Computed values

a (110)-oriented CrMoNbTa surface in F-43m (8.9 Å thick layer) was studied in rMS-RPBEl, where its electron work function equals 4.41 eV.
Within r²SCAN, a (11-20)-oriented Cu4AgPt2 surface in R3m (6.7 Å thick layer) is found to have an electron work function of 4.56 eV.
a (100)-oriented Nb2ZrC2 surface in Immm (8.1 Å thick layer) was studied in HSEsol, where its electron work function equals 3.41 eV.
The (11-20) surface of NbWSi2C4 in P3m1 (4.7 Å film) was studied in r2SCAN+SOC, where its electron work function equals 4.33 eV.
Within MS1, the (10-10) surface of La6AuAg2 in P-3m1 (9.4 Å film) is found to have an electron work function of 2.85 eV.
Within MGGAC, a two-dimensional crystal of Nb3Br8 in P-3m1 (1-layer slab) (remark: doubtful) is found to have an electron work function of 4.74 eV.
a (001)-oriented La3PAs2 surface in Immm (19.3 Å thick layer) was studied in LDA, where its electron work function equals 3.69 eV.
Within N12, the (100) surface of TiTa5 in P21/m (10.7 Å film) is found to have an electron work function of 3.64 eV.
Within PBEsol, a (11-20)-oriented CuNb2C MAX phase surface (4.7 Å thick layer) is found to have an electron work function of 3.73 eV.
Within AM05, the (11-20) surface of Sn3P4 in R-3m (4.1 Å film) is found to have an electron work function of 4.46 eV.
a (110)-oriented Ni4PdFe surface in C2/m (6.4 Å thick layer) was studied in r²SCAN, where its electron work function equals 4.52 eV.
a (11-20)-oriented ZnRh2Ba surface in R-3m (4.4 Å thick layer) was studied in r2SCAN+SOC (remark: doubtful), where its electron work function equals 3.70 eV.
Within r2SCAN+SOC, a (001)-oriented La3GeS2 surface in Immm (18.8 Å thick layer) is found to have an electron work function of 2.08 eV.
a (110)-oriented SnAuYCa surface in F-43m (7.8 Å thick layer) was studied in r²SCAN, where its electron work function equals 3.40 eV.
a (001)-oriented AgCs2Cl surface in Cmcm (14.6 Å thick layer) was studied in AM05, where its electron work function equals 1.22 eV.
a (001)-oriented Mo3Ti4 surface in C2/m (10.4 Å thick layer) was studied in r2SCAN+SOC, where its electron work function equals 3.81 eV.
Within vdW-DF3-opt1, a (100) film of KAgF5 (about 13 Å thick (on the ordered crystal's own axes), with Br for the outermost F) is found to have an electron work function of 7.42 eV.
A (101)-oriented film of GaPt3 (around 9 Å in thickness) was studied in PBEsol, where its electron work function equals 5.23 eV.
Within SOGGA, the (110) surface of BaSr2Zn in P4/mmm (5.6 Å film) is found to have an electron work function of 2.49 eV.
a (001)-oriented Zn2Zr3O surface in P4132 (5.4 Å thick layer) was studied in r²SCAN, where its electron work function equals 3.41 eV.
The (010) surface of LaCo2Ga5 in Immm (13.7 Å film) was studied in HSE03, where its electron work function equals 3.93 eV.
Within vdW-DF2, a (001)-oriented Ag5Pt2 surface in C2/m (12.4 Å thick layer) is found to have an electron work function of 4.71 eV.
A (100)-oriented film of PdYAs (~14 Å thick, indexed on the ordered crystal's axes, outermost Y replaced by Sc) was studied in r²SCAN, where its electron work function equals 2.46 eV.
a (110)-oriented Zn3NiZr4 surface in P4/mmm (6.9 Å thick layer) was studied in HISS, where its electron work function equals 4.10 eV.
Within LDA, a (100)-oriented film of SnZnCo (with a thickness of about 10 Å, orientation given in the ordered crystal's own axes) is found to have an electron work function of 4.53 eV.
A (100)-oriented film of SnTe5 (ca. 11 Å thick, outermost tellurium exchanged for selenium) was studied in r²SCAN, where its electron work function equals 5.79 eV.
a (001)-oriented AuPd2La surface in Pmma (20.5 Å thick layer) was studied in r²SCAN, where its electron work function equals 3.85 eV.
a (10-10)-oriented NiScLaP2 surface in P63mc (6.9 Å thick layer) was studied in r2SCAN+rVV10, where its electron work function equals 3.34 eV.
Within r²SCAN, a (100)-oriented Au2Pd6Pt surface in C2/m (12.5 Å thick layer) is found to have an electron work function of 5.04 eV.
The (010) surface of HfRuSi in Pnma (4.0 Å film) was studied in PBEsol, where its electron work function equals 4.41 eV.
a (101)-oriented Zn5Cu4Rh surface in P4/mmm (8.7 Å thick layer) was studied in HSE06, where its electron work function equals 4.22 eV.
The (100) surface of Ti2PtSi2 in P4/mbm (9.3 Å film) was studied in r2SCAN+SOC, where its electron work function equals 3.95 eV.